Simulation summary

Crystal & Symmetry & Functional & Result \\
\hline
Ba2SmMgN3 & P4/mmm & DFT (r2SCAN) & density ρ 5.57 g/cc; energy relative to competing phases 353 meV per atom \\
ordered Hg0.4Zn0.6Te & Cmc21 & r²SCAN+rVV10 & density ρ 6.72 g/cc; energy relative to competing phases 9 meV per atom; cohesive energy (E_coh) 2.28 eV per atom \\
CoGaTaS5 & Pnma & r²SCAN+rVV10 & density ρ 4.74 g/cc; energy relative to competing phases 90 meV per atom; cohesive energy (E_coh) 4.76 eV per atom; D(EF) 0.32 per eV per atom \\
Li6O2(O2) & C2 & DFT (r2SCAN) & density ρ 2.11 g/cc; energy relative to competing phases 23 meV per atom; cohesive energy (E_coh) 3.86 eV per atom \\
SrInRhO4 & Pnma & DFT (r2SCAN) & density ρ 7.07 g/cc; energy relative to competing phases 30 meV per atom; cohesive energy (E_coh) 4.89 eV per atom \\
LaScSiO5 & P-1 & DFT (r2SCAN) & density ρ 4.69 g/cc; cohesive energy (E_coh) 6.93 eV per atom \\
Hg2Te & P3121 & r²SCAN+rVV10 & density ρ 9.65 g/cc; energy relative to competing phases 70 meV per atom; cohesive energy (E_coh) 1.37 eV per atom; D(EF) 0.15 per eV per atom \\
Se2Br & C2/m & r²SCAN+rVV10 & density ρ 4.74 g/cc; cohesive energy (E_coh) 2.34 eV per atom \\
BaZnO2 & P3121 & DFT (r2SCAN) & density ρ 5.80 g/cc; energy relative to competing phases -11 meV per atom; cohesive energy (E_coh) 4.56 eV per atom \\
SnIrO4 & Pmma & r²SCAN+rVV10 & density ρ 9.22 g/cc; energy relative to competing phases 25 meV per atom; cohesive energy (E_coh) 5.19 eV per atom; D(EF) 0.23 per eV per atom \\
Sc5Ge2 & Pmc21 & DFT (r2SCAN) & density ρ 4.02 g/cc; energy relative to competing phases 68 meV per atom; cohesive energy (E_coh) 4.62 eV per atom; D(EF) 0.59 per eV per atom \\
PdSb2O6 & P-31m & DFT (r2SCAN) & density ρ 6.69 g/cc; energy relative to competing phases 15 meV per atom; cohesive energy (E_coh) 4.13 eV per atom \\
SrIn2RuO6 & P-3m1 & DFT (r2SCAN) & density ρ 7.05 g/cc; energy relative to competing phases 243 meV per atom; cohesive energy (E_coh) 4.70 eV per atom \\
perovskite KVF3 & Pm-3m & r²SCAN+U & density ρ 3.45 g/cc; energy relative to competing phases -22 meV per atom \\
Mg3Fe2Ga4Te12 & I-42m & r²SCAN+rVV10 & density ρ 5.06 g/cc; energy relative to competing phases 58 meV per atom; cohesive energy (E_coh) 3.18 eV per atom \\
FeRu2 & Cmcm & DFT (r2SCAN) & density ρ 11.00 g/cc; energy relative to competing phases 51 meV per atom; cohesive energy (E_coh) 5.70 eV per atom; D(EF) 0.74 per eV per atom \\